First-principles data

compound & space group & system & functional & remark & result \\
\hline
2-atom Al cluster on the W(110) surface & - & most stable cluster geometry obtained, surface reaction not included & r²SCAN+rVV10 & this method missed its lab check & binding energy per atom against isolated adatoms (positive if bound) 0.18 eV; energy to detach one atom as an isolated adatom 0.36 eV; energy per atom relative to the bulk metal -0.73 eV; binding energy per atom against free atoms (positive if bound) 4.46 eV \\
zinc-blende InP & F-43m & F on P's site, neutral, F relaxed off the site, like an interstitial beside a vacancy, 1e20 defects/cm³ & HSE06 (partly with r²SCAN force constants) + T-matrix and Boltzmann transport & the same calculation in r2SCAN missed its lab check; rough, as an atom is too loosely held to be harmonic & lattice thermal conductivity at 300 K (with only the defect's mass change) 70.0 W/(m K); lattice thermal conductivity at 300 K (with only the defect's force-constant change) 16.7 W/(m K) \\
BC on Si-terminated tetragonal WSi2(112) & - & - & rev-vdW-DF2 & this method missed its lab check & formation energy (against BH3(g), CH4(g) and H2(g)) 0.82 eV \\
wurtzite-type Al0.75Sc0.25N with boron substituted on 8.33% of the cation sites & - & (0001)-oriented film at -2% epitaxial strain, biaxial, one Al32Sc12B4N48 special quasirandom structure, uniform switching through the hexagonal layered (h-BN-type) phase & r²SCAN & - & spontaneous polarization (half the charge switched along c) 129.7 μC/cm² \\